DFT results

With PW91, we obtain for rock-salt SiC (Fm-3m) (remark: doubtful: it includes the strain energy of another functional's geometry) an energy relative to the P63mc (form 1) phase of 774.5 meV/atom.